CH3C(CH2)CH3 adsorbed on Al-terminated D023-ZrAl3(110); rev-vdW-DF2; ΔZPVE on adsorption 0 eV; q_Bader(ads) -1.35 e; work function change upon adsorption at one adsorbate per 1.47 nm² 0.18 eV; highest adsorbate normal-mode frequency (harmonic approximation) 2969 cm^-1